## Al3NiRh2(101) in No. 123, 11.2-Å-thick slab
r²SCAN results
electron work function: 3.9 eV

## NiMo3 in No. 223, Ta on the Mo site (Ta_Mo), substituted fraction x = 1/24
PET-MAD-S 1.6 (machine-learned potential) results
substitution energy: -0.3 eV

## MgCdSeTe in Cc
optB86b-vdW results
computed Eg^dir: 1.352 eV

## Mg5Sc4 in I4/mmm
WC results
formation energy per atom: 0.0 eV per atom

## InIrY4 in No. 216, Rh on the Ir site (Rh_Ir), substituted fraction x = 1/4
r2SCAN+rVV10 results
substitution energy: 0.2 eV

## Rh3W(001) in No. 59, 14.2-Å-thick slab
HSEsol results
computed band gap: 0.0 eV

## GaCoMn(110) in No. 107, 6.3-Å-thick slab
PBEsol results
magnetization M: 1.3 μB per atom

## CuScGe(10-10) in No. 189, 11.1-Å-thick slab
r2SCAN+SOC results
electron work function: 3.1 eV